We ran r2SCAN on Ba4Sb2Te (3 0 1) in I-42d, no. 122 and found that its surface energy is 0.55 J m-2.

When ZrZnIn (11-20) in P6_3/mmc, no. 194 is calculated with r2SCAN, the surface energy is 1.34 J m-2.

When SmMnSi2 (1 5 0) in Cmcm, no. 63 is calculated with r2SCAN, the surface energy is 1.18 J m-2.

When Ti3Os5Ge2 (11-20) in R-3m, no. 166 is calculated with r2SCAN, the surface energy is 2.63 J m-2.